Computed values

Task: estimate the DFT (r2SCAN) result for Ca2NiAl4Sn2 (space group I4/mmm).
Answer: imaginary dielectric function ε2 (interband only) at 0.5 eV 24, imaginary dielectric function ε2 (interband only) at 0.75 eV 23, imaginary dielectric function ε2 (interband only) at 1 eV 11, imaginary dielectric function ε2 (interband only) at 1.25 eV 10, imaginary dielectric function ε2 (interband only) at 1.5 eV 10 and imaginary dielectric function ε2 (interband only) at 2 eV 22

Task: estimate the DFT (r2SCAN) result for In2Rh4MgSc (space group P4/mmm).
Answer: imaginary dielectric function ε2 (interband only) at 3 eV 12 and imaginary dielectric function ε2 (interband only) at 5 eV 8.3

Q: What does DFT (r2SCAN) give for In3Ir2RhMg3 (space group P-62m)?
A: The imaginary dielectric function ε2 (interband only) at 3 eV is 11 and the imaginary dielectric function ε2 (interband only) at 5 eV is 7.0.

Q: What does DFT (r2SCAN) give for SnNi (space group P6/mmm)?
A: The imaginary dielectric function ε2 (interband only) at 0.5 eV is 75, the imaginary dielectric function ε2 (interband only) at 0.75 eV is 39, the imaginary dielectric function ε2 (interband only) at 1 eV is 24, the imaginary dielectric function ε2 (interband only) at 1.25 eV is 27, the imaginary dielectric function ε2 (interband only) at 1.5 eV is 24 and the imaginary dielectric function ε2 (interband only) at 2 eV is 13.

Q: What does r2SCAN+U give for EuNpO4 (space group R-3m)?
A: The imaginary dielectric function ε2 (interband only) at 3 eV is 2.9 and the imaginary dielectric function ε2 (interband only) at 5 eV is 4.2.

Q: What does DFT (r2SCAN) give for ordered TiGe1.5Si0.5 (space group Pmma)?
A: The imaginary dielectric function ε2 (interband only) at 0.5 eV is 43, the imaginary dielectric function ε2 (interband only) at 0.75 eV is 32, the imaginary dielectric function ε2 (interband only) at 1 eV is 25, the imaginary dielectric function ε2 (interband only) at 1.25 eV is 25, the imaginary dielectric function ε2 (interband only) at 1.5 eV is 24 and the imaginary dielectric function ε2 (interband only) at 2 eV is 26.

Task: estimate the DFT (r2SCAN) result for GaV7 (space group I4/mmm).
Answer: imaginary dielectric function ε2 (interband only) at 3 eV 25 and imaginary dielectric function ε2 (interband only) at 5 eV 8.1

Task: estimate the DFT (r2SCAN) result for Ca2Mg3Ga2 (space group C2/m).
Answer: imaginary dielectric function ε2 (interband only) at 3 eV 7.5 and imaginary dielectric function ε2 (interband only) at 5 eV 3.9

Task: estimate the DFT (r2SCAN) result for ZnNi2Si (space group Fm-3m).
Answer: imaginary dielectric function ε2 (interband only) at 3 eV 12 and imaginary dielectric function ε2 (interband only) at 5 eV 9.1

Q: What does DFT (r2SCAN) give for RuNi4Ti5 (space group P4/mmm)?
A: The imaginary dielectric function ε2 (interband only) at 0.5 eV is 73, the imaginary dielectric function ε2 (interband only) at 0.75 eV is 33, the imaginary dielectric function ε2 (interband only) at 1 eV is 24, the imaginary dielectric function ε2 (interband only) at 1.25 eV is 17, the imaginary dielectric function ε2 (interband only) at 1.5 eV is 14 and the imaginary dielectric function ε2 (interband only) at 2 eV is 11.

Q: What does DFT (r2SCAN) give for rock salt InAs (space group Fm-3m)?
A: The imaginary dielectric function ε2 (interband only) at 0.5 eV is 8.3, the imaginary dielectric function ε2 (interband only) at 0.75 eV is 3.1, the imaginary dielectric function ε2 (interband only) at 1 eV is 2.3, the imaginary dielectric function ε2 (interband only) at 1.25 eV is 2.1, the imaginary dielectric function ε2 (interband only) at 1.5 eV is 2.2 and the imaginary dielectric function ε2 (interband only) at 2 eV is 23.

Task: estimate the DFT (r2SCAN) result for NiIr5S8 (space group F-43m).
Answer: imaginary dielectric function ε2 (interband only) at 3 eV 17 and imaginary dielectric function ε2 (interband only) at 5 eV 7.0

Task: estimate the DFT (r2SCAN) result for Pt2PdBa2 (space group C2/c).
Answer: imaginary dielectric function ε2 (interband only) at 3 eV 11 and imaginary dielectric function ε2 (interband only) at 5 eV 6.4

Q: What does DFT (r2SCAN) give for TiPt3Al (space group C2/c)?
A: The imaginary dielectric function ε2 (interband only) at 3 eV is 18 and the imaginary dielectric function ε2 (interband only) at 5 eV is 9.5.

Task: estimate the DFT (r2SCAN) result for RhNi2ScB (space group P4/mmm).
Answer: imaginary dielectric function ε2 (interband only) at 0.5 eV 30, imaginary dielectric function ε2 (interband only) at 0.75 eV 19, imaginary dielectric function ε2 (interband only) at 1 eV 19, imaginary dielectric function ε2 (interband only) at 1.25 eV 25, imaginary dielectric function ε2 (interband only) at 1.5 eV 22 and imaginary dielectric function ε2 (interband only) at 2 eV 26

Q: What does DFT (r2SCAN) give for AuCu4Pd4 (space group I4/mmm)?
A: The imaginary dielectric function ε2 (interband only) at 3 eV is 9.6 and the imaginary dielectric function ε2 (interband only) at 5 eV is 5.5.

Task: estimate the DFT (r2SCAN) result for Nb2BN (space group Cmcm).
Answer: imaginary dielectric function ε2 (interband only) at 3 eV 18 and imaginary dielectric function ε2 (interband only) at 5 eV 9.2

Q: What does DFT (r2SCAN) give for ZnPd6Sb (space group P4/mmm)?
A: The imaginary dielectric function ε2 (interband only) at 0.5 eV is 46, the imaginary dielectric function ε2 (interband only) at 0.75 eV is 50, the imaginary dielectric function ε2 (interband only) at 1 eV is 44, the imaginary dielectric function ε2 (interband only) at 1.25 eV is 42, the imaginary dielectric function ε2 (interband only) at 1.5 eV is 39 and the imaginary dielectric function ε2 (interband only) at 2 eV is 30.

Task: estimate the DFT (r2SCAN) result for ScY2Si2 (space group P4/mbm).
Answer: imaginary dielectric function ε2 (interband only) at 3 eV 12 and imaginary dielectric function ε2 (interband only) at 5 eV 9.3

Q: What does DFT (r2SCAN) give for PtIr2 (space group I4/mmm)?
A: The imaginary dielectric function ε2 (interband only) at 3 eV is 16 and the imaginary dielectric function ε2 (interband only) at 5 eV is 5.9.

Q: What does DFT (r2SCAN) give for Ni2Y3Si4 (space group C2/m)?
A: The imaginary dielectric function ε2 (interband only) at 0.5 eV is 64, the imaginary dielectric function ε2 (interband only) at 0.75 eV is 33, the imaginary dielectric function ε2 (interband only) at 1 eV is 30, the imaginary dielectric function ε2 (interband only) at 1.25 eV is 20, the imaginary dielectric function ε2 (interband only) at 1.5 eV is 16 and the imaginary dielectric function ε2 (interband only) at 2 eV is 11.

Q: What does DFT (r2SCAN) give for Cu2Au6Ge (space group C2/m)?
A: The imaginary dielectric function ε2 (interband only) at 3 eV is 9.9 and the imaginary dielectric function ε2 (interband only) at 5 eV is 5.7.

Task: estimate the DFT (r2SCAN) result for Al2Pd9Ti (space group P4/mmm).
Answer: imaginary dielectric function ε2 (interband only) at 3 eV 17 and imaginary dielectric function ε2 (interband only) at 5 eV 5.4

Task: estimate the r2SCAN+rVV10 result for BiLa3 (space group Pm-3m).
Answer: imaginary dielectric function ε2 (interband only) at 0.5 eV 83, imaginary dielectric function ε2 (interband only) at 0.75 eV 61, imaginary dielectric function ε2 (interband only) at 1 eV 50, imaginary dielectric function ε2 (interband only) at 1.25 eV 28, imaginary dielectric function ε2 (interband only) at 1.5 eV 17 and imaginary dielectric function ε2 (interband only) at 2 eV 12